Simulation summary

formula, space group, functional, result, experiment
strontium molybdenum oxide SrMoO3, "P-1, triclinic", r²SCAN+U, crystallographic density D_x 5.99 g/cc; E_compound − E_competing phases -37 meV atom⁻¹, "SrMoO3 (perovskite, Pm-3m): density 6.12 g/cm³ (from unit-cell volume)"
osmium gallium boride Os6GaB3, "P-6m2, hexagonal", r²SCAN, B_0 343 GPa, -
Ba2Ag2ZnO2Se2, "Cmce, orthorhombic", r²SCAN+rVV10, heat of formation -1.64 eV per atom, -
radium nitride RaN2, "C2/c, monoclinic", r²SCAN, crystallographic density D_x 6.97 g/cc; cohesive energy per atom 4.19 eV per atom; density of states at the Fermi energy 0.531 per eV per atom, -